Simulation summary

Q: What does r2SCAN+rVV10//rev-vdW-DF2 give for WO2Cl2* + SiI3* → WO2Cl* + SiClI3* on tetragonal WSi2(112) (Si termination) (remark: this method puts whole depositions too far uphill; an adsorbate has partly split)?
A: The reaction energy at infinite separation of the adsorbed species is 0.48 eV.

Q: What does optB88-vdW//r2SCAN+rVV10 give for the reaction Mo(CO)6 → Mo(CO)5* + CO* at a full inhibitor layer of bis(dimethylamino)dimethylsilane (bound by SiMe2(NMe2)2 → SiC4H12N* + C2H6N*; 1.3 per nm²) on bare W(110) (1.48 nm² cell) (remark: not checked against measurements; other bonds change too; the inhibitors move aside, over an unknown barrier; the top may be a constrained point on the way into the layer)?
A: The transition-state energy relative to the separated reactants is 0.04 eV and the change in transition-state energy due to the inhibitor (inhibited − uninhibited, most favorable site on each) is 4.54 eV.

Task: estimate the r2SCAN+rVV10 result for La-substituted polar orthorhombic ZrO2 with La on 6.25% of cation sites and 1.56% of the O sites vacant to compensate it ((111)-oriented film at -2% biaxial strain, single Zr30La2O63 special quasirandom structure).
Answer: cell volume normalised by the number of cation sites 33.97 Å³, mean polar off-site displacement of the anion sublattice from fluorite 0.273 Å and average in-plane stress (positive = tensile, negative = compressive) -6.9 GPa

Task: estimate the hybrid DFT (HSE06) result for orthorhombic platinum monosilicide [#62] (remark: not checked against measurements; the lattice has imaginary phonons at 295 K in one or more functionals).
Answer: total Fermi surface area, summed over both spins 18.1 Å⁻², average carrier speed at the Fermi level 9.42 ×10⁵ m/s and N(E_F) 0.190 states/(eV atom)

Q: What does a collision-limit estimate on CCSD(T)//PBE0-D3(BJ) give for the gas-phase reaction B(NHtBu)3 → B(NHtBu)2 + NHtBu (remark: not checked against measurements)?
A: The log10 of the upper limit to the high-pressure-limit rate constant (s⁻¹) at 200 °C is -30.8, the log10 of the upper limit to the high-pressure-limit rate constant (s⁻¹) at 300 °C is -21.6 and the log10 of the upper limit to the high-pressure-limit rate constant (s⁻¹) at 400 °C is -15.2.

Task: estimate the DD-r2SCAN result for a pair made of an oxygen monovacancy and an yttrium monovacancy (V(O)–V(Y)) in bixbyite yttrium sesquioxide (most stable configuration of each charge state) (remark: not checked against measurements).
Answer: charge-state -2 relaxation volume, Fermi level pinned to the valence band edge 9.9 Å³ and relaxation volume in charge state -2 with the Fermi level at the conduction band minimum 0.6 Å³

Q: What does r2SCAN+rVV10 give for substitutional defect Sc_W in an unsupported 2H-WS2 sheet one monolayer thick (remark: a lower bound, as the guest's own compounds aren't counted; not checked against measurements)?
A: The neutral defect formation energy under W-rich conditions, with μ_Sc referenced to hcp Sc is 0.00 eV and the neutral defect formation energy under S-rich conditions, with μ_Sc referenced to hcp Sc is -2.55 eV.

Task: estimate the LC-ωPBE-D3(BJ)/SMD//B3LYP-D4 result for aqueous Si–N hydrolysis of the Si(NH2)2(OH)-NHSiH3 cluster model of SiN_x with water as the attacking species (3 additional explicit water molecules, pure water, associative mechanism) (remark: this method missed its lab check; in ωB97M-V/SMD it lies below a neighboring minimum, so is no barrier from that side).
Answer: free energy of the second transition state (2 hydrogen transfers) with respect to the isolated reactants at 25 °C 47.7 kJ/mol and ΔG(TS4) vs. separated reactants (H transfer, 25 °C) 21.5 kJ/mol

Task: estimate the PBEsol (partly with r2SCAN force constants) + T-matrix and Boltzmann transport result for Ge on P's site in zinc-blende BP [F-43m] (charge -1, no free-carrier scattering, 1e20 defects/cm³) (remark: the same calculation in r2SCAN missed its lab check on dopants that give free carriers).
Answer: average phonon-defect scattering rate at 1.5 THz 0.081 ns⁻¹, average phonon-defect scattering rate at 2 THz 0.29 ns⁻¹, average phonon-defect scattering rate at 3 THz 2.3 ns⁻¹, average phonon-defect scattering rate at 4 THz 16 ns⁻¹, average phonon-defect scattering rate at 6 THz 180 ns⁻¹ and average phonon-defect scattering rate at 8 THz 82 ns⁻¹

Q: What does PBEsol ΔSCF on HSE06 geometries give for a Si atom (bonded to 3 O at 1.62 to 1.64 Å and 1 Si at 2.31 Å; 1.3 Å into the amorphous SiO2 from the interface) in a stack of SiO2 film on the Si(111) substrate in model 2 (remark: atoms' shifts narrowly missed their lab check; one small model of the interface; the frozen core made Si's shifts 12% too large in test molecules; includes this model's interface dipole)?
A: The silicon 2p binding energy minus its average over the interior of the Si layer is 2.58 eV, the initial-state shift ΔE_B of the Si 2p level relative to its mean in the interior of the silicon is 1.29 eV and the final-state term of ΔE_B(Si 2p) relative to the mean line in the Si interior is 1.29 eV.

Q: What does PBEsol on r2SCAN geometries give for the model's only Hf atom bonded to five O and one Ti in the orthorhombic Hf0.5Zr0.5O2 in a stack of orthorhombic Hf0.5Zr0.5O2 slab between the (111) surfaces of two TiN electrodes (remark: atoms' shifts narrowly missed their lab check; one small model of the interface; the stack's own moments are left out; the shift's zero is unsure by a few tenths of an eV; the frozen core made Hf's shifts 21% too large in test molecules)?
A: The initial-state Hf 4f binding-energy shift (relative to the mean line 3 to 5.5 Å from the metal in the orthorhombic Hf0.5Zr0.5O2) is -0.18 eV.

Task: estimate the scalar-relativistic Hartree-Fock result for a two-atom system of uncharged Os and Pb in free space (lowest-energy spin-unrestricted solution found) (remark: unlike r2SCAN's).
Answer: twice the total spin projection (2S_z) at 0.5 Å 0.00

Task: estimate the ωB97M-V//ωB97X-D3(BJ) result for the gas-phase dissociation PhEt → C8H9 (SMILES C[CH]c1ccccc1) + H (parent molecule: ethylbenzene) (remark: not checked against measurements).
Answer: D_0 3.70 eV

Q: What does hybrid DFT (HSE06) give for orthorhombic BiPd3 [#51] (r2SCAN-relaxed structure, c < b < a)?
A: The G/A (ballistic) across (111) is 0.406 ×10¹⁵ S/m².

Task: estimate the HSE06 on r2SCAN+rVV10 geometries result for the rock-salt polymorph of MgO (biaxially strained (111) film, ε = -2%, space group R-3m) (remark: not checked against measurements).
Answer: calculated band gap E_g 6.95 eV

Q: What does DFT (PBEsol) give for the band of the rock of CH3 bonded to N (mixed with the antisymmetric deformation of CH3 bonded to N; the highest in wavenumber of 3 such; one mode per cell) at the reacting site after the step SiMe3(NMe2) → SiMe3* + NMe2* on bare α-Al2O3(0001) (1.4 nm² cell) (remark: not checked against measurements; the product may have lower forms; rough, from few k-points)?
A: The IR intensity per cell summed over both in-plane directions is 12 km/mol.

Q: What does scalar-relativistic r2SCAN give for a two-atom system of uncharged As and Br in free space (arsenic projectile, bromine target at rest, energies in the laboratory system, classical scattering by the repulsive branch of the lowest state identified) (remark: not checked against measurements)?
A: The nuclear stopping cross-section ε_n at an incident energy of 194 eV is 409 eV Å², the nuclear stopping cross-section ε_n at an incident energy of 581 eV is 747 eV Å², the nuclear stopping cross-section ε_n at an incident energy of 1938 eV is 1370 eV Å² and the nuclear stopping cross-section ε_n at an incident energy of 5813 eV is 2140 eV Å².

Q: What does B2GP-PLYP-D3(BJ)//ωB97X-D3(BJ) give for the gas-phase dissociative electron attachment e⁻ + SiMe2(OEt)2 → SiMe2(OEt) + OEt⁻ (remark: not checked against measurements)?
A: The E_th (thermochemical, 0 K) is 3.55 eV.

Q: What does RPBE//r2SCAN+rVV10 give for the reaction O-HfCl3* + H2O → O-HfCl2(OH)* + HCl (co-reactant's ligand exchange; following O-H* + HfCl4 → O-HfCl3* + HCl; the grafted Hf is bonded to two O and one OH of the surface) on hydroxylated monoclinic ZrO2(-111), with 4.5 bridging OH per nm² (1.33 nm² cell) (remark: not checked against measurements)?
A: The reactant adsorption energy (negative if bound) is -0.71 eV, the energy of reaction between isolated reactants and isolated products is 0.41 eV and the E_rxn at the most stable site found (separated products vs. separated reactants) is -0.01 eV.

Task: estimate the rev-vdW-DF2 result for MoOF3(a) → MoOF2(a) + F(a) on the Mo(321) facet (remark: this method puts whole depositions too far uphill).
Answer: reaction energy at infinite separation of the adsorbed species -0.75 eV

Q: What does r2SCAN+rVV10//rev-vdW-DF2 give for the reaction cyclo[CCCHCHCCCHCH]* → CHCHCCCHCHCC* on Al/Ir-terminated IrAl(110) (remark: not checked against measurements)?
A: The reaction energy at infinite separation of the adsorbed species is 0.12 eV.

Task: estimate the RPBE result for atomic F adsorbed on bare cubic TaN(100), distorted (coverage 0.65 per nm²) (remark: the same calculation in r2SCAN+rVV10 missed its lab check; distant slab atoms move, so it may depend on the cell's size; the thin slab distorts; the surface is metastable, as it has a lower form).
Answer: ΔE_ads (negative means binding) -5.51 eV and adsorption energy relative to ½ F2 -4.53 eV

Q: What does DFT (r2SCAN) give for a sodium substitutional on titanium (Na(Ti)) in hexagonal pentatitanium trisilicide (Ti5Si3) [#193] (lowest-energy inequivalent site)?
A: The local magnetic moment on Na is 0.0 μB, the relaxation volume is 6.9 Å³, the d_min(Na-Si) is 2.62 Å and the d_min(Na-Ti) is 3.11 Å.

Q: What does r2SCAN+rVV10 give for a surface O atom (bonded to 2 Ti, and to Hf of the adsorbate; 0.9 Å below the adsorbate-free surface's top heavy atom) beside reacted Hf(NMe2)4 (turned into C8H25HfN4 (with H from the slab, on O and Ti)) on hydroxylated anatase TiO2(001) slab with 4.7 terminally bound OH per nm² of surface (coverage 0.78 × 10¹⁴ cm⁻²) (remark: the real surface's full reconstruction is left out; other products may be lower)?
A: The minimum bond distance r_min(O–Ti) is 1.80 Å, the maximum O–Ti bond length is 1.97 Å and the O(surface)-Hf(adsorbate) bond distance is 2.19 Å.

Task: estimate the optB88-vdW//rev-vdW-DF2 result for the reaction Ni(iPr-dad)2(g) + 3 Al(CH3)3(g) → NiAl3(s) + 6 CH3CCH(g) + 3/2 C2H2(g) + 4 HCN(g) + 14 H2(g) (iPr-dad: 1,4-diisopropyl-1,4-diazabutadiene) (remark: this method missed its lab check, putting depositions too far uphill).
Answer: ΔE_rxn (electronic) 25.05 eV, Gibbs free energy change at 200 °C for gaseous reactants and products each at 1 bar 7.70 eV, Gibbs free energy change at 300 °C for gaseous reactants and products each at 1 bar 4.78 eV and Gibbs free energy change at 400 °C for gaseous reactants and products each at 1 bar 1.85 eV

Task: estimate the DD-r2SCAN result for an iridium substitutional on indium (Ir(In)) in indium monophosphide (InP) (net magnetization 0 μB (q = +2), 1 μB (q = +1)) (remark: such values missed their lab check).
Answer: vertical optical emission energy, conduction band to defect, charge +2 before capture 0.95 eV, vertical photoionization energy for electron emission from charge state +1 1.29 eV, vertical emission energy for radiative hole capture at charge state +1 0.18 eV and vertical photoionization energy for hole emission from charge state +2 0.53 eV

Task: estimate the HSE06 on r2SCAN geometries result for a Ga atom (bonded to 4 O; 2.97 Å from the defect) at an O vacancy holding one H (charge +1; as H on metal; the missing O was bonded to 2 Ga and 2 Zn; nearest metals Zn at 1.8 Å, Zn at 2.0 Å, Ga at 2.5 Å, Zn at 3.0 Å and Ga at 3.0 Å) in amorphous Ga-Zn-O with Ga:Zn = 1:1 (remark: such values missed their lab check; a learned potential made the glass).
Answer: NQCC C_Q for Ga-71 29.4 MHz

Task: estimate the DFT (r2SCAN) result for an In atom (bonded to 5 O and 1 H; to 6 O without the defect; 1.93 Å from the defect) at an O vacancy holding one H (charge +1; as H on metal; the missing O was bonded to 1 In and 2 Zn; nearest metals Zn at 1.8 Å, In at 2.0 Å, Zn at 3.0 Å, Zn at 3.1 Å and Ga at 3.1 Å) in amorphous In-Ga-Zn oxide (In:Ga:Zn = 1:1:4) (remark: such values missed their lab check, which had only other elements; a learned potential made the glass).
Answer: C_Q(¹¹⁵In) 79 MHz and EFG tensor asymmetry 0.80

Q: What does hybrid DFT (HSE06) give for nitrogen in an interstitial position (N(i)) in monoclinic hafnium zirconate (HfZrO4) [#7] (polar orthorhombic phase, Hf and Zr in alternate (001) planes, charge +2, spin 1/2, about C1 symmetry, nucleus: Hf with 7 O at 2.07 to 2.30 Å, 3.09 Å from the atom with the most spin) (remark: the isotropic part lacks core polarization)?
A: The isotropic component of the ¹⁷⁷Hf hyperfine tensor is 24.2 MHz and the axial part (A∥ − A_iso)/2 of the ¹⁷⁷Hf hyperfine tensor is 3.23 MHz.

Q: What does r2SCAN+rVV10 give for HfCl4 adsorbed on Si(111), with one CH3 on each top Si atom (coverage 0.87 per nm², intact) (remark: not checked against measurements)?
A: The ΔE_ads (negative means binding) is -0.39 eV.

Task: estimate the ωB97M(2)//PBE0-D3(BJ) result for the gas-phase reaction SiF3N(CH3)2 → SiF3N(CH2)(CH3) + H (remark: not checked against measurements).
Answer: enthalpy change for the reaction at 298 K 394.1 kJ/mol

Task: estimate the HSE06 on r2SCAN geometries result for a Zn atom (bonded to 4 O; 3.73 Å from the defect) at interstitial H (charge -1; as H on metal; nearest metals In at 1.7 Å, Ga at 2.8 Å, Ga at 3.5 Å and Zn at 3.7 Å) in amorphous InGaZnO4 of low density (4.75 g/cm³) (remark: such values missed their lab check; a learned potential made the glass; usually not the lowest form at this charge).
Answer: ⁶⁷Zn C_Q 44.4 MHz